DFT results

| Formula | Space group | Case | Method | Remark | Result |
|---|---|---|---|---|---|
| InAs | F-43m, #216 | decohesion between adjacent (100) planes, cleaved between atomic layers 1.53 Å apart, one surface In-terminated and the other As-terminated | PBEsol on rescaled r2SCAN geometries | not checked against measurements; may be of another magnetic state; may depend on the slab's thickness | unrelaxed work of separation (both surfaces combined) 2.92 J/m2 |
| first transition state in the aqueous cleavage of the Si-C bond of Si(OH)2F-CH2SiH3 (a cluster model of SiC or SiCO) by two HF | - | 3 further explicit waters, etchant at 1 mol/L, its parts already together, associative path; at this point: Si-F forms | B3LYP-D4/C-PCM | - | d(Si–C) for the bond to the leaving group 1.847 Å; absolute value of the imaginary frequency 154 1/cm; interatomic distance r(Si-F) for the developing bond 2.294 Å; angle θ between the incipient bond and the bond to the leaving group (LG) 84 degrees |
| C_2O≡Si• near the interface of SiO2 on 3C-SiC(001) | - | 0.8 Å into the 3C-SiC from interface 1, total charge 0, reaction: Si• + H2 → Si-H + H | HISS | one path at one site in one model; may include a change elsewhere in the stack; the reactants have a lower arrangement; the products have a lower arrangement; the same calculation in HSE06 missed its lab check | ΔE = E_final − E_initial 0.57 eV |
| transition structure for formation of SiH4 and BH2F via gas-phase ligand exchange of SiH3F with BH3 | - | on the singlet surface | ωB97X-D3(BJ) | - | B···F separation in the nascent bond 1.54 Å; Mayer bond index for the forming B-F bond 0.61 |
| single Sr atom on freestanding 1T-ZrS2 monolayer with one S vacancy in the top S layer | - | adsorption from the upper side, 47 sheet atoms per supercell | HSE06+rVV10 on r2SCAN+rVV10 geometries | the spin state depends on the k-mesh | highest occupied molecular orbital (HOMO) energy with respect to the vacuum on the atom's side of the sheet -4.32 eV; lowest unoccupied level relative to vacuum on the atom side -4.02 eV |
| β-Si3N4(0001) with 6.0 NH2/nm² and 6.0 NH/nm² | - | band of the antisymmetric C-H stretch of CH3 bonded to N (mixed with the antisymmetric C-H stretch of CH3 bonded to C; the higher in wavenumber of 2 such; 2 modes per cell) at the reacting site after the step N-H* + Mo(NtBu)2(NMe2)2 → N-Mo(NtBu)2(NMe2)* + HNMe2, slab model with a cell area of 1.5 nm² | rev-vdW-DF2 | such values missed their lab check in r2SCAN+rVV10; the product may have lower forms | harmonic band position averaged over modes with intensities as weights 3005 1/cm |
| supported Pd4 cluster on low-cristobalite SiO2(101) covered with OSiMe3 at 2.4 groups/nm² and OH at 2.4 groups/nm² | - | most stable configuration found, no reaction with the surface | r2SCAN+rVV10 | this method missed its lab check; may include a change of the surface itself; an atom lies within the surface | Eb/n relative to isolated gas-phase atoms (positive = bound) 2.48 eV |
| a-InGaZnO (In:Ga:Zn = 3:1:1) | - | O vacancy holding one H (charge -1; with two electrons trapped on metals) | r²SCAN | not checked against measurements; a learned potential made the glass; without the cell's charged background, about 0.2 eV higher per unit of positive charge; with the core hole its sign may differ; most sites may ionize in a larger cell; some sites aren't minima in HSE06; some sites include a lasting rearrangement of the glass; most sites are probably less stable than at charge +1 | initial-state ΔEB(O 1s) (mean for the defect's O neighbors within 4 Å, referenced to the same atoms in the defect-free cell, averaged over 30 sites) -0.06 eV; initial-state ΔEB(O 1s) (mean for the defect's O neighbors within 4 Å, referenced to the same atoms in the defect-free cell, lowest of 30 sites) -0.20 eV; initial-state O 1s BE shift (avg. over O within 4 Å of the defect vs. same atoms without it, max. of 30 sites) 0.07 eV |
| reactant complex of the gas-phase abstraction MoH2(EtCp)2 + CH3 → MoH2(cyclo[C(CH2CH2)CHCHCHCH])(EtCp) + CH4 | - | multiplicity = 2 | r2SCAN-D4//ωB97X-D3(BJ) | not checked against measurements | ΔH(298 K) relative to separated reactants -0.9 kJ mol⁻¹ |
| bare Al(111) | - | F atom (bonded to Al of the surface) of reacted ClF3 (split into Cl (on Al) and 3 × F (on Al)), coverage 0.91 per nm² | r2SCAN+rVV10 | other products may be lower | adsorbate–surface F–Al bond length 1.65 Å; vertical offset Δz from the highest non-H atom of the pre-adsorption surface 3.3 Å |
| a-GeSe | - | reaction Ge-Se + HCl → Ge-Cl + H-Se of one molecule with one Ge-Se bond, representative scissile bond of 2.4 Å, attacked Ge center 4-fold coordinated by Se, departing Se 2-fold by Ge with a bond angle of 98° | PBE0-D3(BJ) on r2SCAN+rVV10 geometries | not checked against measurements; a learned potential made the glass | encounter complex energy relative to the infinitely separated molecule and glass -0.06 eV |
| cuprite (Cu2O) | - | copper-site zinc neighboring copper-site sodium, lowest-energy structure taken separately for each charge | DD-r2SCAN | not checked against measurements | min eig(Pij), elastic dipole tensor, q = +1, EF − E_VBM = 0 (positive for expansion) 6.6 eV; median eigenvalue of Pij for q = +1 and EF = Ev (positive = lattice expansion) 7.7 eV; largest principal value of the elastic dipole tensor in charge state +1 with the Fermi level at the VBM (positive for lattice expansion) 9.1 eV |